Computed values

Formula	Functional	Remark	Thermochemical threshold energy at 0 K [eV]
H atom elimination from GeH₃(CF₃) upon gas-phase electron capture to leave the GeH₂(CF₃)⁻ anion	B2GP-PLYP-D3(BJ)//ωB97X-D3(BJ)	not checked against measurements	1.18